Computed values

According to r2SCAN+rVV10, the etch step CHF3(g) → CF2 (near the surface, with no covalent bond to it) + F (on 1 Sn) + H (on 1 O) (CHF3 breaking its C-F bond) on bare rutile SnO2(110) (1.29 nm² cell) (remark: sensitive to the slab's thickness; charges from the smooth valence density) has a Bader charge of the reacting Sn atom at the transition state of 2.60 e, a Bader charge of the reacting O atom at the transition state of -1.27 e, a Bader charge of the reacting C atom at the transition state of 1.44 e and a Bader charge of the reacting F atom at the transition state of -0.69 e.